First-principles data

With vdW-DF-C09, we obtain for Ti2CGe MAX phase (space group P63/mmc) a D(E) averaged from about 0.2 eV below to about 0.2 eV above EF of 0.394 states/eV per atom.
As measured, MgO (Fm-3m) has a C44 of 155 GPa (cubic, single crystal, 298 K), a Poisson's ratio of 0.18 (298 K), a longitudinal speed of sound of 9.692 km/s (periclase, 298 K, isotropic average from single crystal, ultrasonic interferometry), a transverse speed of sound of 6.014 km/s (rock salt, 300 K, Hill average of single-crystal constants, ultrasonic pulse) and a Debye temperature of 950 K (calorimetric, from low-temperature heat capacity). With DFT-PBEsol, we obtain for MgO (space group Fm-3m) an elastic constant C44 of 146.0 GPa, a Voigt-Reuss-Hill Poisson ratio ν_VRH of 0.187, a longitudinal wave speed cL in a polycrystal of 9.608 km/s, a vt (polycrystal) of 5.963 km/s and a Debye temperature from elastic constants of 929.8 K.